DFT results

compound & symmetry & case & functional & remark & result \\
\hline
diamond-cubic Ge & Fd3̄m & Si–O complex (Si_Ge–Oᵢ), experimental lattice parameters, charge state 0, Cs symmetry & r²SCAN & - & length of the O–Si bond at the defect center in a supercell of 64 lattice sites with single-k-point sampling 1.609 Å; total spin magnetic moment 0 μ_B \\
zinc-blende Si₀.₅Ge₀.₅ & F4̄3m & O–O complex (Oᵢ–Oᵢ), ordered phase of the alloy, net charge 0, Cs point symmetry & HSE06 at r2SCAN's lattice & - & shortest O–Si bond length at the defect (64-site supercell, single k-point) 1.612 Å; length of the O-Si bond (the defect's 2nd shortest) calculated with one k-point in a cell of 64 lattice sites 1.615 Å \\
dried non-crystalline SiO₂ with strained, surface-exposed Si and free OH at an areal density of 1.4 nm⁻² & - & surface O atom (bonded to Si, and to Al of the adsorbate; 0.5 Å below the adsorbate-free surface's top heavy atom) beside the adsorbed product of the step O-H* + AlMe3 → O-AlMe2* + CH4, coverage 0.69 × 10¹⁴ cm⁻² & r2SCAN+rVV10 & one small patch, and a learned potential made the glass; the surface is metastable, as it has a lower form; the product may have lower forms & internuclear distance of the oxygen-silicon bond 1.59 Å; oxygen–aluminum bond distance to the adsorbate 1.74 Å \\